When InAlP2 (P-4m2) with Zn on 3.12% of the Al sites (3.4×10²⁰ cm⁻³) (ordered alloy, periodic array of neutral dopants, at the undoped r2SCAN lattice, no spin-orbit coupling) is calculated with TASK on r²SCAN geometries (remark: not checked against measurements), the valence band maximum relative to the Fermi level is 0.144 eV and the depth of E_F below the CB edge is 2.689 eV.
When P-4m2 InAlP2 doped with 1.4×10²¹ cm⁻³ Zn (12.5% of the In sites) (atomically ordered alloy, neutral dopants on a regular lattice, r2SCAN cell of the dopant-free crystal, SOC off) is calculated with HSE06 on r²SCAN geometries (remark: not checked against measurements), the ε_v − ε_F for the undoped host with a jellium background at matched hole concentration is 0.317 eV.
We ran DFT-r2SCAN on AlSb (F-43m) with Be on 3.12% of the Al sites (5.4×10²⁰ cm⁻³) (periodic array of neutral dopants, at the undoped r2SCAN+rVV10 lattice, no spin-orbit coupling) (remark: not checked against measurements) and found that its ε_v − ε_F for the undoped host with a jellium background at matched hole concentration is 0.174 eV.
When F-43m AlAs containing 3.4×10²⁰ cm⁻³ of C_As defects (1.56% of As sites) (periodic neutral impurities, r2SCAN lattice of the undoped host, spin-orbit coupling neglected) is calculated with DFT-r2SCAN (remark: not checked against measurements), the ε_v − ε_F for the undoped host with a jellium background at matched hole concentration is 0.090 eV.
We ran HSE06 on r²SCAN geometries on BAs (F-43m) with Si on 6.25% of the As sites (2.3×10²¹ cm⁻³) (periodic array of neutral dopants, at the undoped r2SCAN lattice, no spin-orbit coupling) (remark: not checked against measurements) and found that its Fermi level penetration into the valence band (rigid bands of the pure host, same hole density) is 0.592 eV and its density of states at E_F with the host bands unperturbed and E_F shifted to give the same hole concentration is 6.4e+21 per eV per cm³.
We ran LAK on r²SCAN geometries on BAs (F-43m) with Mg on 1.56% of the B sites (5.7×10²⁰ cm⁻³) (periodic array of neutral dopants, at the undoped r2SCAN lattice, no spin-orbit coupling) (remark: not checked against measurements) and found that its valence band maximum relative to the Fermi level is 0.192 eV and its depth of E_F below the CB edge is 1.743 eV.
When InSb (F-43m) with Mg on 3.12% of the In sites (4.5×10²⁰ cm⁻³) (periodic array of neutral dopants, at the undoped r2SCAN+rVV10 lattice, no spin-orbit coupling) is calculated with TASK on r²SCAN geometries (remark: not checked against measurements), the ε_v − ε_F for the undoped host with a jellium background at matched hole concentration is 0.210 eV.
When bulk AlSb (F-43m) in which Be substitutes for 6.25% of the Al (N_Be = 1.1×10²¹ cm⁻³) (neutral dopant repeated periodically, cell clamped at the dopant-free r2SCAN+rVV10 lattice, SO coupling ignored) is calculated with LAK on r²SCAN geometries (remark: not checked against measurements), the valence band maximum relative to the Fermi level is 0.280 eV and the depth of E_F below the CB edge is 1.891 eV.